Q: What does r²SCAN give for ZrOSe (P2₁3) (remark: signs depend on the cell's orientation)?
A: The linear electrooptic coefficient r41 (electronic only) is -2.20 pm/V.

Q: What does r²SCAN give for InAlN2 (Pna21) (remark: signs depend on the cell's orientation)?
A: The linear electrooptic coefficient r33 (electronic only) is 0.03 pm/V, the linear electrooptic coefficient r13 (electronic only) is -0.20 pm/V, the linear electrooptic coefficient r51 (electronic only) is -0.19 pm/V, the linear electrooptic coefficient r23 (electronic only) is 0.30 pm/V and the linear electrooptic coefficient r42 (electronic only) is 0.29 pm/V.